DFT results

Task: estimate the MACE-MPA-0 (machine-learned potential) result for BeZnTeSe (space group P1).
Answer: formation energy from the elements -0.52 eV atom⁻¹

Q: What does r2SCAN+rVV10 give for SnPb4SeTe4 (space group C2/m) (remark: doubtful: it includes the strain energy of another functional's geometry)?
A: The formation energy from the elements is -0.49 eV atom⁻¹.

Q: What does optB88-vdW give for Ta2Te (space group P4/nmm)?
A: The formation energy from the elements is -0.16 eV atom⁻¹.

Task: estimate the LDA result for Ba2CaSiO5 (space group P-42m).
Answer: formation energy from the elements -3.32 eV atom⁻¹

Task: estimate the PBEsol result for Sr2ZnCd3Ge2Si2 (space group C2).
Answer: formation energy from the elements -0.30 eV atom⁻¹

Q: What does N12 give for CuTi2As3 (space group P-4m2)?
A: The formation energy from the elements is -0.63 eV atom⁻¹.

Task: estimate the r²SCAN result for CsZnAs (space group P4/nmm).
Answer: formation energy from the elements -0.53 eV atom⁻¹

Task: estimate the RPA@r2SCAN result for CaSn2Sb (space group P4/mmm).
Answer: formation energy from the elements -0.36 eV atom⁻¹

Task: estimate the r²SCAN result for Pt8NiAu (space group P4/m).
Answer: formation energy from the elements -0.01 eV atom⁻¹

Task: estimate the r²SCAN result for HfTi3N2 (space group Imma).
Answer: formation energy from the elements -1.41 eV atom⁻¹

Q: What does RPA@r2SCAN give for ZrNbAl4 (space group F-43m)?
A: The formation energy from the elements is -0.44 eV atom⁻¹.

Q: What does PET-OMAD-S (machine-learned potential) give for Mg3ZnTe4 (space group P-43m)?
A: The formation energy from the elements is -0.71 eV atom⁻¹.

Task: estimate the PBEsol result for Cs2HgGeCl6 (space group Fm-3m).
Answer: formation energy from the elements -1.32 eV atom⁻¹

Task: estimate the r2SCAN+SOC result for alpha-copper indium selenide.
Answer: formation energy from the elements -0.56 eV atom⁻¹
Experimentally, it has a formation enthalpy of -200 kJ/mol.

Q: What does r2SCAN-L give for Sc2AgSn (space group Fm-3m)?
A: The formation energy from the elements is -0.44 eV atom⁻¹.

Task: estimate the PBEsol result for TaAuCo (space group P6_3/mmc).
Answer: formation energy from the elements -0.05 eV atom⁻¹